CaAsO$_3$ in P1 by DFT (r2SCAN) → E above hull 116 meV per atom, cohesive energy (E$_{coh}$) 4.88 eV atom⁻¹, crystal density 3.75 g cm⁻³
Sr$_2$MnN$_3$ in P$\bar{1}$ by DFT (r2SCAN) → E above hull 0.0 meV per atom, cohesive energy (E$_{coh}$) 4.45 eV atom⁻¹, crystal density 4.88 g cm⁻³